Crystal	System	Method	Remark	Result
gas-phase reaction Ti(nBu)Cl3 → TiCl3 + nBu	-	ωB97M-V//PBE0-D3(BJ)	unsure, as CCSD(T) disagrees	BDE_298 197.0 kJ/mol; ΔGr at 298 K and 1 bar 141 kJ/mol; ΔGr at 500 K and 1 bar 102 kJ/mol; ΔGr at 700 K and 1 bar 62 kJ/mol
the gas-phase reaction Si(allyl)(NMe2)3 → Si(NMe2)3 + allyl	-	r2SCAN-D4//PBE0-D3(BJ)	not checked against measurements	BDE_298 277.4 kJ/mol
gas-phase reaction SiH2Br2 → SiHBr2 + H	-	ωB97M-V//PBE0-D3(BJ)	-	BDE_298 376.9 kJ/mol; ΔGr at 298 K and 1 bar 340 kJ/mol; ΔGr at 500 K and 1 bar 314 kJ/mol; ΔGr at 700 K and 1 bar 288 kJ/mol
gas-phase reaction SeF → Se + F	-	ωB97M-V//PBE0-D3(BJ)	-	BDE_298 333.8 kJ/mol; ΔGr at 298 K and 1 bar 304 kJ/mol; ΔGr at 500 K and 1 bar 283 kJ/mol; ΔGr at 700 K and 1 bar 261 kJ/mol
gas-phase reaction CuCl(CNMe) → CuCl + CNMe	CNMe: methyl isocyanide	ωB97M(2)//PBE0-D3(BJ)	this method missed its lab check	BDE_298 242.0 kJ/mol
gas-phase reaction Sb(NMe2)3 → Sb(NMe2)2 + NMe2	-	ωB97M(2)//PBE0-D3(BJ)	not checked against measurements	BDE_298 240.2 kJ/mol
gas-phase reaction MoCpEt(CO)3 → MoEt(CO)3 + Cp	-	PBE0-D3(BJ)	not checked against measurements	BDE_298 366.9 kJ/mol; reaction entropy at a temperature of 298 K and a pressure of 1 bar 220 J/(mol K)
gas-phase reaction Se(SiH3)Cl → SeCl + SiH3	-	ωB97M(2)//PBE0-D3(BJ)	-	BDE_298 299.4 kJ/mol
gas-phase reaction YCl2(OtBu) → YCl2 + OtBu	-	CCSD(T)//PBE0-D3(BJ)	not checked against measurements	BDE_298 509.0 kJ/mol
gas-phase reaction Ga(NH2)(NMe2)2 → Ga(NMe2)2 + NH2	-	ωB97M-V//PBE0-D3(BJ)	not checked against measurements	BDE_298 370.2 kJ/mol; ΔGr at 298 K and 1 bar 322 kJ/mol; ΔGr at 500 K and 1 bar 289 kJ/mol; ΔGr at 700 K and 1 bar 257 kJ/mol
gas-phase reaction ZrCpF3 → ZrCpF2 + F	-	CCSD(T)//PBE0-D3(BJ)	not checked against measurements	BDE_298 622.7 kJ/mol
gas-phase reaction AsEtCl2 → AsCl2 + Et	-	PBE0-D3(BJ)	-	BDE_298 247.1 kJ/mol; reaction entropy at a temperature of 298 K and a pressure of 1 bar 191 J/(mol K)
the gas-phase reaction GaMe3(SMe2) → GaMe3 + Me2S	-	ωB97M(2)//PBE0-D3(BJ)	this method missed its lab check	BDE_298 55.8 kJ/mol
gas-phase reaction HfI → Hf + I	-	PBE0-D3(BJ)	not checked against measurements; spin-orbit coupling is treated only roughly	BDE_298 305.2 kJ/mol; reaction entropy at a temperature of 298 K and a pressure of 1 bar 91 J/(mol K)
the gas-phase reaction LaCp2(NiPr2) → LaCp2 + NiPr2	-	ωB97M(2)//PBE0-D3(BJ)	not checked against measurements	BDE_298 354.0 kJ/mol
the gas-phase reaction Sc(iPrCp)3 → Sc(iPrCp)2 + iPrCp	-	r2SCAN-D4//PBE0-D3(BJ)	not checked against measurements	BDE_298 286.0 kJ/mol